Simulation summary

DFT-r2SCAN gives Hf6Zr2C (Fm-3m) a volumetric mass density of 11.33 g/cm³, an energy relative to the most stable decomposition products of 110 meV per atom, a cohesive energy of 6.51 eV atom⁻¹ and a density of states at the Fermi level of 0.99 per eV per atom.